Relaxed structures from a DFT study of Ge on Sb's site in Al8SbAs7 (F-43m)

They can include metastable forms and reference structures, such as a clean host or a free molecule. Learned potentials proposed many of the starting structures, and made any amorphous part.

A periodic cell (Al32As28GeSb3, charge -1), relaxed in r2SCAN:
64
Lattice="0 11.485 0 -11.485 0 0 0 0 11.485" pbc="T T T"
As -8.642 2.848 0.013
Sb -5.748 5.744 0
As -2.85 8.639 0.002
Al -10.101 1.388 1.398
Al -4.302 1.433 1.431
Al -1.435 4.298 1.431
Al -10.057 7.188 1.43
Al -7.191 10.054 1.429
Al -1.388 10.102 1.38
Al -7.253 4.236 1.487
Al -4.237 7.252 1.482
As -0.007 8.64 2.843
As -2.85 11.482 2.844
As -8.635 0.006 2.85
As -11.481 2.854 2.851
As -5.742 2.871 2.869
As -8.619 5.748 2.869
As -2.872 5.742 2.866
As -5.747 8.618 2.866
Al -7.254 1.49 4.237
Al -10 4.237 4.238
Al -1.488 7.254 4.23
Al -4.237 10.002 4.232
Al -1.437 1.433 4.296
Al -4.312 4.31 4.308
Al -7.178 7.178 4.307
Al -10.057 10.053 4.296
Sb -5.748 -0.001 5.739
As -0.004 0.001 5.739
As -2.874 2.869 5.738
As -5.747 5.742 5.742
Sb -0.007 5.744 5.74
As -8.619 8.615 5.736
As -2.871 8.618 5.743
As -8.623 2.866 5.75
Al -10.062 1.427 7.194
Al -4.244 1.488 7.248
Al -1.492 4.236 7.248
Al -7.181 4.307 7.177
Al -10 7.245 7.247
Al -4.312 7.176 7.174
Al -7.253 9.997 7.248
Al -1.435 10.053 7.186
As -2.856 0.006 8.63
As -0.018 2.847 8.636
As -5.755 2.866 8.618
As -8.623 5.733 8.617
As -2.874 5.747 8.615
As -11.481 8.633 8.63
As -5.742 8.615 8.613
As -8.642 11.471 8.637
Al -4.244 4.236 9.996
Al -7.254 7.246 9.993
Al -7.199 1.427 10.057
Al -1.404 1.387 10.096
Al -10.062 4.289 10.056
Al -1.436 7.187 10.051
Al -10.101 10.085 10.096
Al -4.302 10.052 10.051
Ge -11.481 0.008 11.476
As -5.745 0.001 11.483
As -2.856 2.854 11.477
As -0.003 5.743 11.483
As -8.635 8.633 11.476

A periodic cell (Al32As28GeSb3, charge +1, atomic moments summing to 1 μB), relaxed in r2SCAN:
64
Lattice="0 11.485 0 -11.485 0 0 0 0 11.485" pbc="T T T"
As -5.745 0 -0.001
As -2.854 2.847 0.012
Sb -5.751 5.739 0.006
As -0.004 5.743 -0.001
As -8.642 8.635 0.013
As -2.861 8.628 0.001
Ge -0.035 11.454 0.029
Al -10.049 1.438 1.397
Al -4.311 1.419 1.435
Al -1.435 4.316 1.429
Al -10.071 7.178 1.435
Al -7.172 10.054 1.429
Al -1.434 10.054 1.432
Al -7.257 4.232 1.495
Al -4.236 7.254 1.493
As -0.016 2.845 2.847
As -8.642 11.472 2.848
As -5.738 2.869 2.864
As -2.879 5.734 2.873
As -8.62 5.751 2.864
As -5.755 8.61 2.874
As -0.005 8.627 2.858
As -2.862 11.483 2.857
Al -7.254 1.51 4.227
Al -9.98 4.235 4.226
Al -1.5 7.254 4.232
Al -4.236 9.99 4.233
Al -1.44 1.418 4.305
Al -4.32 4.311 4.311
Al -7.178 7.169 4.312
Al -10.07 10.049 4.306
As -0.005 0 5.741
As -2.871 2.871 5.728
As -5.747 5.742 5.742
Sb -0.012 5.739 5.744
As -8.618 8.618 5.729
Sb -5.751 11.477 5.744
As -8.623 2.867 5.753
As -2.878 8.611 5.753
Al -10.063 1.426 7.177
Al -4.231 1.512 7.246
Al -1.503 4.234 7.249
Al -7.176 4.314 7.168
Al -4.318 7.172 7.173
Al -9.978 7.259 7.246
Al -7.255 9.987 7.249
Al -1.434 10.056 7.17
As -8.629 0.01 8.624
As -11.48 2.86 8.624
As -5.756 2.869 8.614
As -8.621 5.733 8.615
As -2.87 5.755 8.613
As -5.736 8.619 8.614
As -0.016 8.636 8.639
As -2.854 11.473 8.638
Al -1.404 1.441 10.044
Al -4.231 4.238 9.971
Al -7.252 7.258 9.972
Al -10.047 10.086 10.044
Al -7.179 1.427 10.056
Al -10.063 4.309 10.056
Al -1.44 7.179 10.066
Al -4.31 10.049 10.066
As -8.631 2.858 11.472

A periodic cell (Al32As28GeSb3, atomic moments summing to 0.5 μB), relaxed in r2SCAN with forces of up to 0.11 eV/Å left:
64
Lattice="0 11.485 0 -11.485 0 0 0 0 11.485" pbc="T T T"
As -2.881 2.866 0.002
Sb -5.76 5.736 0
As -0.012 5.743 0.002
As -8.626 8.614 0.005
As -2.867 8.627 0.002
As -5.749 11.481 0.002
Al -10.069 1.41 1.384
Al -4.313 1.427 1.435
Al -1.449 4.309 1.43
Al -10.068 7.181 1.435
Al -7.179 10.043 1.433
Al -1.421 10.072 1.41
Al -7.263 4.231 1.493
Al -4.247 7.245 1.493
As -0.021 2.834 2.834
As -8.652 11.47 2.839
As -5.751 2.865 2.867
As -8.631 5.742 2.867
As -2.882 5.737 2.876
As -5.754 8.609 2.879
As -0.015 8.629 2.852
As -2.866 11.477 2.85
Al -7.264 1.498 4.233
Al -9.995 4.227 4.232
Al -1.501 7.258 4.241
Al -4.236 9.992 4.243
Al -1.448 1.418 4.301
Al -4.324 4.307 4.31
Al -7.187 7.168 4.311
Al -10.074 10.046 4.303
As -2.882 2.865 5.731
As -5.753 5.74 5.742
Sb -0.022 5.733 5.738
As -8.629 8.611 5.733
Sb -5.763 11.474 5.738
As -0.012 11.482 5.741
As -8.636 2.858 5.751
As -2.874 8.619 5.761
Al -10.074 1.421 7.192
Al -7.187 4.308 7.168
Al -4.319 7.173 7.176
Al -1.434 10.062 7.196
Al -4.244 1.498 7.251
Al -1.508 4.231 7.252
Al -9.996 7.252 7.254
Al -7.263 9.986 7.253
As -2.86 0.005 8.643
As -5.766 2.867 8.61
As -0.018 2.853 8.631
As -8.629 5.729 8.611
As -2.881 5.749 8.614
As -5.745 8.613 8.613
As -0.005 8.64 8.649
As -8.641 11.477 8.632
Al -4.253 4.242 9.988
Al -7.252 7.242 9.988
Al -7.189 1.42 10.051
Al -1.417 1.444 10.104
Al -10.074 4.302 10.051
Al -1.445 7.181 10.06
Al -4.312 10.049 10.057
Al -10.044 10.082 10.111
As -8.643 2.85 11.472
Ge -0.048 11.455 11.46

A periodic cell (Al64As56GeSb7, charge +1, atomic moments summing to 1 μB), relaxed in r2SCAN:
128
Lattice="-11.485 0 11.485 0 11.485 11.485 -11.485 11.485 0" pbc="T T T"
Ge -0.03 0.028 0.003
As -8.638 8.651 0.018
As -11.484 14.312 2.836
As -2.87 0.017 2.87
As -5.736 2.878 2.87
As -2.86 5.722 2.862
As -8.614 5.756 2.869
As -11.478 8.639 2.858
As -5.739 8.606 2.873
As -8.607 11.467 2.876
Al -4.309 4.315 4.309
Al -7.171 7.173 4.313
Al -10.049 10.05 4.319
Al -12.915 12.916 4.317
Sb -5.744 0.01 5.743
As -8.611 2.879 5.743
As -2.868 2.88 5.737
Sb -11.485 5.747 5.744
As -5.74 5.742 5.742
As -8.61 8.608 5.743
As -2.869 8.607 5.743
As -11.483 11.484 5.745
As -14.357 8.613 5.753
As -8.614 14.356 5.75
Al -7.172 4.316 7.172
Al -9.99 7.233 7.244
Al -4.312 7.175 7.172
Al -7.239 9.987 7.24
Al -12.915 10.056 7.176
Al -10.055 12.915 7.176
Al -15.725 12.98 7.239
Al -12.978 15.732 7.245
As -8.618 0.029 8.618
As -5.74 2.88 8.61
As -14.357 5.745 8.614
As -8.618 5.727 8.619
As -2.866 5.759 8.617
As -17.223 8.614 8.619
As -11.49 8.615 8.615
As -5.739 8.61 8.613
As -0.014 8.66 8.649
As -14.355 11.479 8.615
As -8.614 11.492 8.615
As -2.875 11.475 8.61
As -11.478 14.357 8.615
As -5.751 14.358 8.615
As -8.62 17.231 8.622
Al -7.245 7.235 9.988
Al -9.99 9.987 9.991
Al -4.315 10.056 10.049
Al -12.98 12.978 9.99
Al -15.725 15.731 9.991
Al -10.063 4.3 10.055
Al -12.916 7.174 10.053
Al -15.793 10.056 10.056
Al -18.641 12.923 10.052
Al -7.174 12.916 10.056
Al -10.056 15.796 10.058
Al -12.914 18.667 10.067
Sb -17.226 5.748 11.485
As -11.484 5.746 11.482
Sb -5.741 5.749 11.482
As -14.354 8.614 11.479
As -8.614 8.615 11.492
As -2.851 8.648 11.482
As -17.222 11.485 11.486
Sb -11.483 11.49 11.486
As -5.744 11.486 11.485
As -20.117 14.325 11.475
As -2.846 14.322 11.48
As -14.355 14.356 11.492
As -8.613 14.357 11.481
As -11.485 17.225 11.488
Al -12.908 4.294 12.901
Al -10.055 7.174 12.914
Al -18.646 10.053 12.926
Al -7.175 10.057 12.915
Al -21.504 12.849 12.923
Al -15.793 12.915 12.917
Al -4.313 12.92 12.913
Al -12.916 15.795 12.918
Al -10.062 18.665 12.918
Al -12.914 21.561 12.934
Al -15.724 7.231 12.98
Al -12.978 9.986 12.979
Al -9.989 12.979 12.982
Al -18.734 15.711 12.987
Al -7.241 15.732 12.98
Al -15.722 18.736 12.989
As -8.615 5.745 14.355
As -11.478 8.614 14.355
As -5.754 8.614 14.359
As -14.355 11.489 14.356
As -8.614 11.479 14.357
As -17.22 14.354 14.358
As -11.49 14.356 14.357
As -14.354 17.227 14.356
Al -12.981 7.233 15.724
Al -15.731 9.985 15.732
Al -18.726 12.978 15.733
Al -7.239 12.982 15.726
Al -21.472 15.708 15.719
Al -9.991 15.732 15.729
Al -12.981 18.733 15.726
Al -15.728 21.46 15.73
Al -10.057 10.058 15.795
Al -12.917 12.916 15.795
Al -15.795 15.799 15.797
Al -18.659 18.652 15.802
Sb -11.484 5.748 17.226
As -8.618 8.614 17.224
Sb -17.225 11.489 17.228
As -11.486 11.487 17.225
As -14.358 14.356 17.221
As -17.229 17.224 17.231
Al -10.056 12.927 18.647
Al -12.926 10.059 18.652
Al -15.732 12.98 18.728
Al -12.983 15.715 18.732
Al -18.663 15.801 18.664
Al -21.476 18.741 18.745
Al -15.799 18.654 18.66
Al -18.728 21.462 18.731
As -11.484 14.331 20.112
Al -12.921 12.863 21.512
Al -15.722 15.713 21.474
Al -18.737 18.738 21.48
Al -21.513 21.574 21.537

A periodic cell (Al64As56GeSb7, atomic moments summing to 0.5 μB), relaxed in r2SCAN with forces of up to 0.14 eV/Å left:
128
Lattice="-11.485 0 11.485 0 11.485 11.485 -11.485 11.485 0" pbc="T T T"
Sb -5.745 5.746 0.003
As -8.632 8.629 0.015
As -2.833 0.002 2.829
As -5.731 2.869 2.871
As -8.608 5.742 2.877
As -2.87 5.735 2.87
As -11.476 8.625 2.854
As -5.75 8.615 2.872
Al -4.309 4.314 4.312
Al -7.171 7.174 4.314
Al -10.049 10.058 4.297
Al -12.905 12.918 4.295
Sb -5.744 0.005 5.745
As -2.869 2.865 5.729
Sb -11.486 5.744 5.742
As -5.741 5.741 5.744
As -14.356 8.615 5.746
As -8.615 8.615 5.732
As -11.484 11.485 5.741
As -8.613 14.36 5.746
As -8.612 2.87 5.754
As -2.871 8.615 5.751
Al -7.173 4.314 7.176
Al -9.988 7.237 7.235
Al -4.311 7.175 7.174
Al -7.238 9.987 7.234
Al -12.913 10.056 7.171
Al -10.053 12.917 7.169
Al -15.729 12.982 7.238
Al -12.978 15.727 7.23
As -11.489 2.861 8.63
As -5.751 2.866 8.615
As -8.615 5.736 8.615
As -2.874 5.739 8.609
As -14.361 5.752 8.612
As -17.226 8.616 8.618
As -11.49 8.613 8.612
As -5.737 8.615 8.613
As -0.014 8.634 8.639
As -14.355 11.48 8.613
As -8.615 11.489 8.612
As -2.852 11.488 8.634
As -11.479 14.356 8.612
As -5.746 14.357 8.615
As -8.617 17.229 8.617
As -8.654 0.008 8.657
Al -7.238 7.239 9.987
Al -9.991 9.989 9.989
Al -4.303 10.059 10.047
Al -12.979 12.98 9.989
Al -15.734 15.728 9.99
Al -12.921 18.654 10.049
Al -10.054 4.303 10.052
Al -12.916 7.174 10.054
Al -15.795 10.057 10.057
Al -18.666 12.922 10.065
Al -7.175 12.918 10.052
Al -10.055 15.797 10.054
Ge -11.487 0.051 11.493
As -14.341 2.861 11.483
As -8.629 2.861 11.488
As -11.484 5.744 11.485
Sb -5.744 5.743 11.485
As -14.357 8.612 11.481
As -8.616 8.614 11.49
As -2.854 8.627 11.472
As -17.223 11.487 11.488
Sb -11.485 11.486 11.486
As -5.745 11.486 11.484
As -14.355 14.355 11.491
As -8.614 14.357 11.482
As -11.485 17.225 11.487
Al -12.915 4.303 12.916
Al -10.056 7.174 12.917
Al -18.666 10.06 12.924
Al -7.176 10.058 12.914
Al -21.56 12.888 12.887
Al -15.796 12.919 12.921
Al -4.301 12.92 12.906
Al -12.917 15.798 12.918
Al -10.049 18.654 12.924
Al -12.867 21.518 12.863
Al -15.734 7.236 12.983
Al -12.98 9.989 12.981
Al -9.991 12.981 12.982
Al -18.734 15.722 12.979
Al -7.233 15.729 12.982
Al -15.722 18.731 12.97
As -11.48 2.859 14.338
As -20.115 11.491 14.339
As -8.613 5.752 14.362
As -11.482 8.614 14.359
As -5.746 8.617 14.353
As -14.355 11.489 14.359
As -8.615 11.481 14.359
As -17.225 14.358 14.36
As -11.49 14.357 14.359
As -14.356 17.228 14.355
Al -12.982 7.236 15.736
Al -15.734 9.987 15.736
Al -18.734 12.972 15.722
Al -7.238 12.983 15.731
Al -21.479 15.721 15.721
Al -9.989 15.729 15.738
Al -12.973 18.729 15.723
Al -15.713 21.468 15.711
Al -10.059 10.059 15.799
Al -12.917 12.918 15.8
Al -15.793 15.795 15.796
Al -18.659 18.663 15.8
As -8.62 8.618 17.23
Sb -17.228 11.489 17.228
As -11.486 11.488 17.232
As -14.357 14.356 17.228
Sb -22.965 17.232 17.23
As -17.231 17.225 17.226
Al -12.923 10.059 18.671
Al -10.062 12.925 18.671
Al -15.722 12.969 18.737
Al -12.977 15.724 18.733
Al -18.661 15.797 18.662
Al -21.486 18.734 18.739
Al -15.802 18.658 18.655
Al -18.743 21.468 18.746
Al -15.724 15.723 21.478
Al -18.733 18.73 21.483
Al -12.892 12.891 21.561
Al -21.584 21.522 21.587

A periodic cell (Al64As56GeSb7, charge -1), relaxed in r2SCAN:
128
Lattice="-11.485 0 11.485 0 11.485 11.485 -11.485 11.485 0" pbc="T T T"
Ge -0.001 0.002 0
As -5.738 2.871 2.871
As -8.615 5.747 2.871
As -2.87 5.738 2.87
As -5.748 8.615 2.87
Al -4.311 4.311 4.311
Al -7.175 7.176 4.31
Al -10.05 10.05 4.29
Al -12.92 12.92 4.291
As -8.615 2.87 5.748
As -2.871 2.87 5.738
As -5.742 5.744 5.742
As -14.355 8.614 5.746
As -8.615 8.614 5.738
As -2.869 8.615 5.748
As -11.484 11.485 5.729
As -8.615 14.355 5.746
Al -7.174 4.311 7.174
Al -9.992 7.232 7.232
Al -4.31 7.175 7.175
Al -7.233 9.992 7.233
Al -12.912 10.058 7.166
Al -10.057 12.913 7.167
Al -15.738 12.978 7.233
Al -12.978 15.737 7.233
As -5.748 2.87 8.615
As -14.355 5.746 8.615
As -8.615 5.737 8.615
As -2.871 5.747 8.615
As -17.223 8.613 8.614
As -11.492 8.613 8.613
As -5.738 8.614 8.615
As -14.357 11.478 8.613
As -8.613 11.491 8.613
As -11.478 14.357 8.613
As -5.746 14.354 8.615
As -8.614 17.223 8.614
Al -7.233 7.232 9.993
Al -9.989 9.989 9.989
Al -4.29 10.049 10.05
Al -12.98 12.98 9.989
Al -15.737 15.737 9.992
Al -12.92 18.679 10.05
Al -10.05 4.291 10.051
Al -12.913 7.167 10.057
Al -15.803 10.057 10.057
Al -18.678 12.919 10.05
Al -7.167 12.913 10.057
Al -10.057 15.803 10.057
As -11.486 5.731 11.486
As -14.357 8.613 11.479
As -8.612 8.613 11.492
As -17.239 11.484 11.486
Sb -11.485 11.484 11.485
As -5.729 11.485 11.485
As -20.12 14.335 11.491
As -14.356 14.357 11.491
As -8.613 14.357 11.479
Sb -17.228 17.226 11.501
As -11.484 17.241 11.485
As -14.334 20.12 11.492
Al -12.92 4.289 12.92
Al -10.057 7.167 12.913
Al -18.681 10.05 12.92
Al -7.166 10.057 12.913
Al -21.583 12.871 12.87
Al -15.802 12.913 12.912
Al -4.291 12.92 12.921
Al -12.912 15.803 12.912
Al -10.049 18.68 12.92
Al -12.87 21.584 12.871
Al -15.738 7.232 12.978
Al -12.981 9.988 12.982
Al -9.989 12.98 12.981
Al -18.738 15.716 12.973
Al -7.233 15.737 12.978
Al -15.718 18.736 12.972
As -20.12 11.492 14.336
As -22.963 14.333 14.335
As -11.492 20.119 14.335
As -14.334 22.963 14.334
As -8.614 5.746 14.356
As -11.479 8.612 14.358
As -5.746 8.614 14.355
As -14.357 11.491 14.357
As -8.613 11.478 14.357
As -17.223 14.355 14.355
As -11.491 14.357 14.357
As -14.355 17.223 14.355
Al -12.978 7.232 15.738
Al -15.737 9.991 15.737
Al -18.737 12.972 15.718
Al -7.233 12.978 15.738
Al -21.482 15.717 15.717
Al -9.992 15.737 15.737
Al -12.972 18.736 15.718
Al -15.717 21.482 15.717
Al -10.056 10.056 15.803
Al -12.912 12.913 15.803
Al -15.794 15.794 15.795
Al -18.659 18.659 15.795
As -8.613 8.614 17.224
Sb -17.227 11.501 17.228
As -11.486 11.484 17.239
As -14.355 14.355 17.224
Sb -22.954 17.226 17.227
As -17.227 17.226 17.228
Sb -11.5 17.226 17.228
Sb -17.227 22.954 17.227
Al -12.919 10.05 18.681
Al -10.05 12.919 18.679
Al -15.717 12.972 18.737
Al -12.972 15.717 18.738
Al -18.66 15.793 18.66
Al -21.482 18.736 18.737
Al -15.794 18.659 18.659
Al -18.737 21.482 18.738
As -14.335 11.492 20.121
As -11.49 14.335 20.12
As -22.962 20.12 20.121
As -20.12 22.963 20.121
Al -15.716 15.716 21.482
Al -18.736 18.736 21.483
Al -12.87 12.872 21.583
Al -21.585 21.585 21.584
As -14.335 14.334 22.963
Sb -17.226 17.226 22.954
As -20.121 20.12 22.962

A periodic cell (Al32As28GeSb3, charge +1, net moment 2 μB), relaxed in HSE06:
64
Lattice="0 11.485 0 -11.485 0 0 0 0 11.485" pbc="T T T"
As -5.744 -0.001 0
As -2.849 2.843 0.017
Sb -5.749 5.74 0.005
As -0.005 5.744 0
As -8.646 8.64 0.017
As -2.875 8.615 0.005
Ge -0.057 11.432 0.054
Al -4.313 1.414 1.44
Al -10.013 1.476 1.414
Al -1.438 4.322 1.433
Al -10.076 7.176 1.44
Al -7.167 10.052 1.432
Al -7.245 4.245 1.496
Al -4.254 7.236 1.499
Al -1.467 10.022 1.464
As -0.023 2.846 2.846
As -8.644 11.466 2.846
As -5.738 2.868 2.863
As -2.879 5.734 2.873
As -8.621 5.752 2.863
As -5.755 8.611 2.873
As -0.01 8.615 2.869
As -2.875 11.479 2.869
Al -7.245 1.509 4.237
Al -9.98 4.245 4.236
Al -1.503 7.235 4.248
Al -4.254 9.986 4.248
Al -1.446 1.414 4.308
Al -4.317 4.31 4.311
Al -7.179 7.172 4.312
Al -10.075 10.044 4.308
As -0.006 0 5.738
As -8.616 2.873 5.743
As -2.869 2.869 5.732
As -5.744 5.745 5.739
Sb -0.01 5.74 5.744
As -8.621 8.62 5.732
As -2.879 8.61 5.748
Sb -5.75 11.479 5.744
Al -10.058 1.431 7.16
Al -4.241 1.509 7.24
Al -1.501 4.244 7.24
Al -7.172 4.317 7.167
Al -9.98 7.248 7.24
Al -4.317 7.172 7.175
Al -7.245 9.988 7.24
Al -1.438 10.051 7.16
As -8.617 0.025 8.611
As -11.464 2.873 8.611
As -5.748 2.872 8.611
As -8.617 5.741 8.611
As -2.869 5.751 8.615
As -5.738 8.621 8.615
As -0.025 8.637 8.637
As -2.852 11.464 8.637
Al -1.417 1.475 10.005
Al -4.241 4.243 9.976
Al -7.246 7.248 9.976
Al -10.015 10.072 10.005
Al -7.167 1.432 10.053
Al -10.058 4.322 10.053
Al -1.446 7.176 10.07
Al -4.314 10.043 10.07
As -8.617 2.872 11.46

A periodic cell (Al32As28GeSb3, net moment 1 μB), relaxed in HSE06 with forces of up to 0.13 eV/Å left:
64
Lattice="0 11.485 0 -11.485 0 0 0 0 11.485" pbc="T T T"
As -2.886 2.872 0.012
Sb -5.756 5.739 0.001
As -8.622 8.609 0.016
Al -10.052 1.426 1.386
Al -4.319 1.426 1.435
Al -1.454 4.318 1.428
Al -10.068 7.174 1.438
Al -7.171 10.038 1.432
Al -1.438 10.058 1.424
Al -7.258 4.234 1.492
Al -4.25 7.241 1.492
As -0.036 2.829 2.828
As -8.657 11.456 2.834
As -5.752 2.866 2.869
As -8.626 5.741 2.87
As -2.885 5.739 2.878
As -5.752 8.606 2.879
As -0.011 8.623 2.855
As -2.872 11.484 2.857
Al -7.266 1.494 4.229
Al -9.999 4.225 4.226
Al -1.503 7.252 4.242
Al -4.242 9.99 4.244
Al -1.453 1.415 4.31
Al -4.326 4.309 4.311
Al -7.184 7.168 4.313
Al -10.077 10.04 4.309
As -0.008 -0.001 5.746
As -8.632 2.862 5.742
As -2.884 2.868 5.733
As -5.755 5.738 5.744
Sb -0.017 5.736 5.739
As -8.627 8.61 5.735
Sb -5.757 11.478 5.739
As -2.878 8.615 5.757
Al -10.068 1.428 7.189
Al -1.509 4.235 7.249
Al -7.188 4.306 7.171
Al -4.323 7.172 7.175
Al -7.257 9.986 7.249
Al -1.438 10.058 7.188
Al -4.242 1.495 7.253
Al -9.998 7.255 7.257
As -5.757 2.872 8.608
As -0.014 2.858 8.627
As -8.624 5.737 8.609
As -2.883 5.749 8.613
As -5.745 8.612 8.614
As -8.635 11.483 8.627
As -2.854 11.482 8.648
As -0.013 8.648 8.656
Al -7.183 1.426 10.042
Al -4.255 4.245 9.992
Al -10.07 4.308 10.042
Al -7.249 7.24 9.992
Al -1.425 1.461 10.102
Al -1.447 7.176 10.06
Al -4.317 10.049 10.059
Al -10.023 10.077 10.11
As -5.754 0 11.482
As -8.636 2.856 11.46
As -0.008 5.74 11.483
As -2.871 8.622 11.48
Ge -0.065 11.441 11.458

A periodic cell (Al32As28GeSb3, charge +1, net moment 2 μB), relaxed in DD-RSH-CAM:
64
Lattice="0 11.485 0 -11.485 0 0 0 0 11.485" pbc="T T T"
As -5.744 -0.001 0
As -2.85 2.844 0.017
Sb -5.749 5.74 0.005
As -0.005 5.744 -0.001
As -8.645 8.639 0.017
As -2.874 8.615 0.004
Ge -0.056 11.434 0.052
Al -4.313 1.414 1.44
Al -10.013 1.476 1.415
Al -1.437 4.321 1.432
Al -10.076 7.176 1.439
Al -7.168 10.052 1.432
Al -7.245 4.244 1.496
Al -4.253 7.237 1.498
Al -1.467 10.022 1.464
As -0.023 2.846 2.847
As -8.643 11.466 2.847
As -5.737 2.868 2.863
As -2.879 5.735 2.873
As -8.621 5.752 2.863
As -5.755 8.611 2.873
As -0.009 8.615 2.869
As -2.874 11.48 2.869
Al -7.245 1.509 4.236
Al -9.98 4.244 4.236
Al -1.503 7.236 4.247
Al -4.253 9.986 4.247
Al -1.445 1.415 4.308
Al -4.317 4.31 4.312
Al -7.179 7.172 4.312
Al -10.075 10.045 4.309
As -0.005 0 5.739
As -8.616 2.873 5.744
As -2.869 2.869 5.732
As -5.744 5.745 5.739
Sb -0.011 5.74 5.744
As -8.62 8.62 5.731
As -2.879 8.61 5.748
Sb -5.75 11.478 5.744
Al -10.058 1.431 7.161
Al -4.24 1.509 7.241
Al -1.501 4.244 7.24
Al -7.172 4.317 7.168
Al -9.98 7.249 7.241
Al -4.317 7.172 7.175
Al -7.246 9.988 7.24
Al -1.438 10.051 7.16
As -8.617 0.025 8.611
As -11.464 2.872 8.611
As -5.749 2.872 8.611
As -8.617 5.74 8.611
As -2.869 5.751 8.615
As -5.738 8.62 8.615
As -0.025 8.636 8.637
As -2.853 11.464 8.637
Al -1.418 1.475 10.005
Al -4.24 4.243 9.975
Al -7.246 7.249 9.975
Al -10.015 10.071 10.005
Al -7.168 1.431 10.053
Al -10.058 4.322 10.053
Al -1.445 7.175 10.07
Al -4.314 10.044 10.07
As -8.617 2.872 11.461

A periodic cell (Al32As28GeSb3, net moment 1 μB), relaxed in DD-RSH-CAM with forces of up to 0.13 eV/Å left:
64
Lattice="0 11.485 0 -11.485 0 0 0 0 11.485" pbc="T T T"
As -2.887 2.873 0.012
Sb -5.756 5.739 0.001
As -8.621 8.608 0.016
Al -10.05 1.428 1.39
Al -4.319 1.426 1.435
Al -1.454 4.318 1.429
Al -10.068 7.174 1.437
Al -7.171 10.038 1.432
Al -1.439 10.056 1.427
Al -7.258 4.234 1.492
Al -4.25 7.241 1.493
As -0.036 2.831 2.83
As -8.655 11.456 2.836
As -5.751 2.866 2.869
As -8.626 5.741 2.87
As -2.885 5.739 2.878
As -5.752 8.606 2.879
As -0.011 8.622 2.856
As -2.873 11.484 2.858
Al -7.265 1.495 4.229
Al -9.998 4.225 4.227
Al -1.504 7.252 4.242
Al -4.242 9.989 4.244
Al -1.452 1.415 4.31
Al -4.326 4.309 4.311
Al -7.184 7.168 4.313
Al -10.077 10.04 4.309
As -0.007 -0.001 5.746
As -8.632 2.862 5.743
As -2.884 2.868 5.732
As -5.755 5.738 5.744
Sb -0.018 5.736 5.739
As -8.626 8.61 5.734
Sb -5.757 11.477 5.738
As -2.878 8.615 5.758
Al -10.068 1.428 7.189
Al -1.51 4.235 7.249
Al -7.188 4.306 7.171
Al -4.323 7.172 7.175
Al -7.257 9.985 7.249
Al -1.438 10.058 7.189
Al -4.242 1.497 7.253
Al -9.997 7.254 7.257
As -5.758 2.872 8.608
As -0.014 2.859 8.626
As -8.624 5.736 8.609
As -2.883 5.75 8.612
As -5.744 8.612 8.614
As -8.634 11.482 8.626
As -2.856 11.482 8.646
As -0.013 8.646 8.654
Al -7.184 1.426 10.042
Al -4.255 4.246 9.991
Al -10.07 4.307 10.043
Al -7.249 7.24 9.991
Al -1.427 1.463 10.099
Al -1.446 7.176 10.06
Al -4.317 10.048 10.059
Al -10.022 10.074 10.107
As -5.754 0 11.482
As -8.636 2.857 11.461
As -0.008 5.74 11.483
As -2.872 8.622 11.481
Ge -0.063 11.442 11.458

A periodic cell (Al32As28GeSb3, charge +1, atomic moments summing to 1 μB), relaxed in HSE06:
64
Lattice="0 11.485 0 -11.485 0 0 0 0 11.485" pbc="T T T"
As -2.849 2.843 0.015
Sb -5.75 5.739 0.001
As -0.007 5.744 0.001
As -8.646 8.64 0.016
As -2.875 8.615 0.007
As -5.743 11.483 0.001
Ge -0.058 11.43 0.055
Al -4.31 1.413 1.439
Al -10.01 1.478 1.415
Al -1.437 4.319 1.432
Al -10.078 7.178 1.438
Al -7.17 10.052 1.431
Al -7.244 4.246 1.495
Al -4.256 7.234 1.499
Al -1.468 10.021 1.464
As -0.021 2.845 2.846
As -8.644 11.467 2.846
As -5.738 2.866 2.86
As -2.878 5.733 2.872
As -8.623 5.753 2.86
As -5.757 8.612 2.872
As -0.012 8.614 2.87
As -2.876 11.476 2.87
Al -7.245 1.509 4.238
Al -9.979 4.245 4.237
Al -1.444 1.413 4.305
Al -4.317 4.307 4.311
Al -7.181 7.172 4.311
Al -1.503 7.233 4.25
Al -10.077 10.046 4.306
Al -4.256 9.985 4.25
As -8.617 2.872 5.744
As -2.866 2.867 5.732
As -5.743 5.745 5.739
Sb -0.006 5.74 5.745
As -8.622 8.623 5.73
Sb -5.751 11.482 5.745
As -0.007 11.484 5.739
As -2.878 8.61 5.75
Al -10.059 1.43 7.16
Al -4.242 1.509 7.24
Al -1.499 4.246 7.239
Al -7.172 4.317 7.168
Al -9.979 7.248 7.24
Al -4.317 7.173 7.177
Al -7.245 9.989 7.239
Al -1.438 10.051 7.163
As -8.616 0.027 8.611
As -11.463 2.873 8.61
As -5.75 2.871 8.612
As -8.619 5.74 8.613
As -2.866 5.752 8.617
As -5.738 8.623 8.617
As -0.023 8.638 8.638
As -2.851 11.466 8.638
Al -1.417 1.477 10.002
Al -4.242 4.244 9.975
Al -7.246 7.247 9.975
Al -10.011 10.072 10.002
Al -7.167 1.43 10.055
Al -10.059 4.322 10.054
Al -1.445 7.178 10.072
Al -4.312 10.045 10.072
As -8.617 2.872 11.459
